Computed values

| crystal | space group | system | functional | remark | result |
|---|---|---|---|---|---|
| ordered Mg0.5Cd0.5SiP2 | I-4 | hole carriers | HSE06 + spin-orbit coupling | - | Seebeck coefficient at 900 K (doping 1e+18 per cm³) 771 μV/K; Seebeck coefficient at 900 K (doping 1e+19 per cm³) 572 μV/K; Seebeck coefficient at 900 K (doping 1e+20 per cm³) 376 μV/K; Seebeck coefficient at 900 K (doping 1e+21 per cm³) 185 μV/K |
| La2 O5 S2 Zr2 | I4/mmm | 600 K | r2SCAN | - | frequency below which heat is carried in 100 nm grains (50%) 75 cm-1; frequency below which heat is carried in 100 nm grains (90%) 312 cm-1 |
| Ag2 Hg1 S2 Se2 Si1 | Fmm2 | - | r2SCAN | - | nearest neighbours (Si–S) 2.13 Å; nearest neighbours (Si–Se) 2.30 Å; nearest neighbours (Ag–S) 2.52 Å; nearest neighbours (Hg–Se) 2.64 Å |
| Ge2 O7 Sr1 Zr1 | C2 | - | r2SCAN | - | elastic constant (C11) 232 GPa; elastic constant (C12) 77.2 GPa; elastic constant (C13) 97.3 GPa; elastic constant (C22) 153 GPa; elastic constant (C23) 106 GPa; elastic constant (C33) 187 GPa |
| Al1 N1 | F-43m | hole carriers | r2SCAN + spin-orbit coupling | - | Seebeck coefficient at 900 K (doping 1e+18 per cm³) 866 μV/K; Seebeck coefficient at 900 K (doping 1e+19 per cm³) 668 μV/K; Seebeck coefficient at 900 K (doping 1e+20 per cm³) 470 μV/K; Seebeck coefficient at 900 K (doping 1e+21 per cm³) 274 μV/K |
| Br6 K3 V1 | R-3c | 300 K | r2SCAN+U+rVV10 | - | median free path (heat carriers) 12 nm; median speed (heat carriers) 1.4 km/s; median lifetime (heat carriers) 7.5 ps |
| Li4Ca3Si2N6 | C2/m | holes | HSE06 + spin-orbit coupling | - | Seebeck coefficient at 300 K (doping 1e+18 per cm³) 580 μV/K; Seebeck coefficient at 300 K (doping 1e+19 per cm³) 383 μV/K; Seebeck coefficient at 300 K (doping 1e+20 per cm³) 196 μV/K; Seebeck coefficient at 300 K (doping 1e+21 per cm³) 53 μV/K |
| As1 Bi2 Mg6 N1 | Fm-3m | electrons in the conduction band | HSE06 + spin-orbit coupling | - | highest power factor over relaxation time (300 K) 9.4 ×10¹⁰ W/(m K² s); highest power factor over relaxation time (600 K) 29 ×10¹⁰ W/(m K² s); highest power factor over relaxation time (900 K) 56 ×10¹⁰ W/(m K² s) |
| Cu2 Ge1 S4 Sr1 | P3_221 | electrons in the conduction band | HSE06 + spin-orbit coupling | - | highest power factor over relaxation time (300 K) 7.6 ×10¹⁰ W/(m K² s); highest power factor over relaxation time (600 K) 18 ×10¹⁰ W/(m K² s); highest power factor over relaxation time (900 K) 25 ×10¹⁰ W/(m K² s) |
| Ca3 F2 O12 Ta4 | R-3m | hole carriers | r2SCAN + spin-orbit coupling | - | Seebeck coefficient at 300 K (doping 1e+18 per cm³) 731 μV/K; Seebeck coefficient at 300 K (doping 1e+19 per cm³) 533 μV/K; Seebeck coefficient at 300 K (doping 1e+20 per cm³) 335 μV/K; Seebeck coefficient at 300 K (doping 1e+21 per cm³) 142 μV/K |
| CdS | R3m | - | r2SCAN + spin-orbit coupling | - | undoped Seebeck coefficient (900 K) -655 μV/K |
| Cr1 H2 O10 P3 | P2_1/c | - | r2SCAN+U and HSE06 | - | static dielectric constant 5 |
| half-Heusler LiMgBi | - | - | r2SCAN+rVV10 | - | rms displacement along one axis at 298 K (Li) 0.151 Å; rms displacement along one axis at 298 K (Mg) 0.121 Å; rms displacement along one axis at 298 K (Bi) 0.106 Å |
| GdAl3(BO3)4 | R32 | - | r2SCAN | - | rms displacement along one axis at 0 K (Gd) 0.033 Å; rms displacement along one axis at 0 K (Al) 0.042 Å; rms displacement along one axis at 0 K (B) 0.049 Å; rms displacement along one axis at 0 K (O) 0.052 Å |
| Cu1 Li2 O8 W2 | P-1 | - | HSE06 | - | electronic permittivity 4.16; refractive index 2.04; birefringence 0.183; reflectance below the gap 0.117; electronic polarisability 17.0 Å³ per formula unit |
| Ag2 Ba1 Ge1 S4 | I-42m | hole carriers | HSE06 + spin-orbit coupling | - | Seebeck coefficient at 600 K (doping 1e+18 per cm³) 511 μV/K; Seebeck coefficient at 600 K (doping 1e+19 per cm³) 315 μV/K; Seebeck coefficient at 600 K (doping 1e+20 per cm³) 140 μV/K; Seebeck coefficient at 600 K (doping 1e+21 per cm³) 69 μV/K |
| B2 Ba2 Ca1 O6 | C2/m | hole carriers | r2SCAN + spin-orbit coupling | - | highest power factor over relaxation time (300 K) 14 ×10¹⁰ W/(m K² s); highest power factor over relaxation time (600 K) 26 ×10¹⁰ W/(m K² s); highest power factor over relaxation time (900 K) 28 ×10¹⁰ W/(m K² s) |
| Bi2CuO4 | I4cm | - | r2SCAN and HSE06 | - | largest longitudinal e 0.73 C/m²; largest longitudinal d 13.3 pC/N; largest shear d 26.8 pC/N; size of hydrostatic d 14.6 pC/N; largest longitudinal g 111 mV m/N; largest thickness coupling k2 6.9 % |
| KNdP4O12 | P21 | - | r2SCAN | - | elastic constant (C44) 29.3 GPa; elastic constant (C55) 51.7 GPa; elastic constant (C66) 41.2 GPa; elastic constant (C15) -7.3 GPa; elastic constant (C25) -10.8 GPa; elastic constant (C35) 0.0 GPa |
| Li5 O6 Re1 | C2/m | 300 K | r2SCAN | - | frequency below which heat is carried in 100 nm grains (50%) 89 cm-1; frequency below which heat is carried in 100 nm grains (90%) 352 cm-1 |
| Na(C2H5O2N)(NO3) | Cc | - | r2SCAN | - | static dielectric constant 6 |
| Hf4GaGe | I422 | - | r2SCAN | - | phonon energy below which half of the resistivity at 77 K lies 13 meV |
| pseudo-orthorhombic CaAl2Si2O8 | - | - | r2SCAN | signs depend on the cell's orientation | piezoelectric stress coefficient (e34) 0.08 C/m²; piezoelectric stress coefficient (e36) -0.02 C/m² |
| ordered BaTe0.5S0.5 | P6_3/mmc | 600 K | r2SCAN+rVV10 | - | frequency below which heat is carried (50%) 43 cm-1; frequency below which heat is carried (90%) 85 cm-1 |